When WCl5 adsorbed on a full inhibitor layer of acetic acid (bound by AcOH → C2H3O2* + ½ H2; 7.4 per nm²) on bare W(110) (1.48 nm² cell) is calculated with r2SCAN+rVV10 (remark: not checked against measurements; the adsorbed precursor is ionized, so this holds only at about one per cell), the adsorption energy for molecular (undissociated) adsorption, negative if favourable is -1.33 eV.